Calculated properties

Task: estimate the r2SCAN+rVV10 result for RbLiSnS₂ (space group C2/m, monoclinic).
Answer: magnitude of CQ(Li) 0.048 MHz, highest-frequency Li NQR line 0.027 MHz, electric field gradient Vzz at Sn -18.2 ×10²¹ V/m² and ηQ(Sn) 0.26

Task: estimate the r²SCAN result for LaCoSb (space group Cmcm, orthorhombic).
Answer: magnitude of CQ(Co) 54.1 MHz, highest-frequency Co NQR line 11.4 MHz, electric field gradient Vzz at Sb 1.14 ×10²¹ V/m², ηQ(Sb) 0.70, magnitude of CQ(Sb) 15.0 MHz and highest-frequency Sb NQR line 4.17 MHz

Q: What does r²SCAN give for V₂MoCo (space group P4/mmm, tetragonal)?
A: The magnitude of CQ(Mo) is 3.09 MHz, the highest-frequency Mo NQR line is 0.926 MHz, the electric field gradient Vzz at Co is 2.33 ×10²¹ V/m², the ηQ(Co) is 0.00, the magnitude of CQ(Co) is 23.7 MHz and the highest-frequency Co NQR line is 5.08 MHz.

Task: estimate the r2SCAN+rVV10 result for BaHBr (space group P4/nmm).
Answer: magnitude of CQ(H) 0.0018 MHz, highest-frequency H NQR line 0.0013 MHz, electric field gradient Vzz at Br -0.96 ×10²¹ V/m², ηQ(Br) 0.00, magnitude of CQ(Br) 7.18 MHz and highest-frequency Br NQR line 3.59 MHz

Task: estimate the r²SCAN result for Mg₃Ru₃Ge₂Si (space group P6̄2m, hexagonal).
Answer: magnitude of CQ(Ru) 57.7 MHz, highest-frequency Ru NQR line 17.3 MHz, electric field gradient Vzz at Ge 17.7 ×10²¹ V/m², ηQ(Ge) 0.00, magnitude of CQ(Ge) 84.1 MHz and highest-frequency Ge NQR line 14.0 MHz

Task: estimate the r²SCAN result for TaNbWMo₃ (space group P2₁/m, monoclinic).
Answer: magnitude of CQ(Nb) 9.86 MHz, highest-frequency Nb NQR line 1.58 MHz, electric field gradient Vzz at W -1.61 ×10²¹ V/m² and ηQ(W) 0.00

Q: What does r2SCAN+rVV10 give for SrCuPS₄ (space group I4̄, tetragonal)?
A: The magnitude of CQ(S) is 31.1 MHz and the highest-frequency S NQR line is 15.6 MHz.

Q: What does r²SCAN give for lanthanum orthoantimonate (LaSbO₄) (space group I4₁/a, tetragonal)?
A: The magnitude of CQ(Sb) is 92.3 MHz, the highest-frequency Sb NQR line is 27.7 MHz, the electric field gradient Vzz at O is 11.8 ×10²¹ V/m², the ηQ(O) is 0.05, the magnitude of CQ(O) is 7.31 MHz and the highest-frequency O NQR line is 2.19 MHz.